Computed values

Q: What does r2SCAN+rVV10 give for the point defect H_i× in CoI3 [#12] (32 atoms per supercell)?
A: The net spin moment of the cell is 1 μB and the largest spin moment on one atom is 0.904 μB.